splitting of chemisorbed SiBr₂Cl₂ into adsorbed SiBr₂Cl and a chlorine adatom on Si-terminated NbSi₂(101̄2); RPBE//rev-vdW-DF2 (remark: a lower path, on which other bonds change too, may exist; the reactant is unbound in this method, so this means little); activation barrier relative to the adsorbed reactant: 0.68 eV
gas-phase dissociative ionization e⁻ + Sn(vinyl)2 → Sn(vinyl) + C2H3⁺ + 2 e⁻; CCSD(T)//ωB97X-D3(BJ) (remark: not checked against measurements); thermodynamic energy threshold E_thr at 0 K: 11.44 eV
SiH₂SiH₂–NiSi(010) adsorption system (nickel/silicon surface termination, Miller indices in the b < a < c setting); rev-vdW-DF2 (remark: some starts fell apart, so it may be short-lived); net atoms-in-molecules (AIM) charge of the adsorbate: 0.03 e; work function change upon adsorption at one adsorbate per 1.16 nm²: -0.18 eV; highest harmonic wavenumber of the adsorbate: 2120 cm^-1
SiO₂/4H-SiC stack with (0001) and (000-1) interfaces, added N atom (bonded to 3 C at 1.54 to 1.58 Å; 3.2 Å into the 4H-SiC from the interface at the Si face (0001) of 4H-SiC) at a C vacancy with 3 N in place of 3 Si beside it (charge +2; spin moment 1 μB; 3.7 Å into the 4H-SiC from the interface at the Si face (0001) of 4H-SiC) in a stack; hybrid DFT (HSE06) (remark: one small model of the interface; includes a wider rearrangement of the stack; atoms move off their sites); q_N (IAO, ground state): -0.24 e
chlorine-on-oxygen substitutional defect in amorphous indium-gallium-zinc oxide (In:Ga:Zn molar ratio of 1:1:2), O site with initial bond lengths O–Zn 1.93, 2.01, 2.11 Å and O–In 2.08 Å, Fermi level at the CBM, chemical potentials from ½Cl₂ and ½O₂; HSE06 (relaxed in HSE06) (remark: a learned potential made the glass; not checked against measurements; one site in one model; the ion has left its site, so it's more like an interstitial near a neutral vacancy); E^f (q = -1): 1.89 eV
As1 Ga1 in F4̄3m, ordered alloy formed by replacing 1 out of every 8 Ga atoms with Sc, neutral Ga₇ScAs₈ supercell, space group F4̄3m, uniaxial tension along [111], all other stress components relaxed; DFT (r2SCAN); dilatation at 14.1% applied strain in tension: 9.1 %; dilatation at 15% applied strain in tension: 9.8 %; dilatation at 15.6% applied strain in tension: 10.3 %; dilatation at 16.2% applied strain in tension: 10.9 %; dilatation at 17.5% applied strain in tension: 12.1 %
combined attack of HF and H₃O⁺ on a SiF₃-OSi(OH)F₂ cluster representing SiO₂ with Si–O bond rupture in aqueous medium, associative mechanism, 3 additional explicit waters, preformed etchant complex at 1 mol/L; ωB97M-V/SMD//B3LYP-D4 (remark: this method missed its lab check); electronic energy of INT3 (adduct) relative to the separated reactants: -58.6 kJ/mol; ΔE_elec of TS4 (Si–O cleavage) vs. separated reactants: -50.3 kJ/mol; ΔE_elec of the product complex vs. separated reactants: -50.0 kJ/mol
(Sr, Ti)-codoped w-GaN with Sr on 4.17% and Ti on 4.17% of cation sites, stress-free, Ga₄₄Sr₂Ti₂N₄₈ SQS supercell, one configuration; DFT-PBEsol (remark: not checked against measurements); thickness-mode electromechanical coupling coefficient kt²: 1.8 %
Al-site P at the commensurate NiAl(110)/3C-SiC(111) heterointerface, Si-terminated on the SiC side, areal solute density 1/1.16 nm⁻², commensurate 10:14 surface cells, θ = 10.9°, ε(SiC) = 1.4%, -0.6%; DFT-PBEsol (remark: not checked against measurements; an idealized interface, with no sites tried inside the SiC); impurity segregation energy at the most favourable site with respect to a substitutional lattice site in bulk NiAl (negative = exothermic): -1.04 eV
one Ti atom on free-standing monolayer 1T-TiS2 with one S vacancy in the upper face; rev-vdW-DF2 on r2SCAN+rVV10 geometries (remark: not checked against measurements; a trap on the path costs more to leave; assumes that the spin changes freely); permeation barrier through the sheet from the upper side, relative to the adsorption site where the atom lands: 1.08 eV; out-of-plane diffusion barrier across the sheet from the bottom side, from the landing site: 1.41 eV
amorphous In-Ga oxide (In:Ga = 3:1), In atom (bonded to 5 O at 2.03 to 2.24 Å), defect-free, quenched sample 2; LAK on r2SCAN geometries (remark: such values missed their lab check, which had only other elements; a learned potential made the glass); QCC C_Q for In-115: 447 MHz
monoclinic ZrO₂ in P2₁/c, As replacing Zr, charge 0, spin 1/2, about C1 symmetry, nucleus: As with 4 O at 1.78 to 2.15 Å, part of the defect and with the most spin; hybrid DFT (HSE06) (remark: this charge is never the stable one; the isotropic part lacks core polarization; in a test radical the isotropic part was over 25% off the all-electron value); ⁷⁵As A-tensor principal value closest to zero: 4634 MHz; ⁷⁵As hyperfine principal component A_2 (ordered by magnitude): 4652 MHz; largest-magnitude principal value of the ⁷⁵As hyperfine tensor: 4931 MHz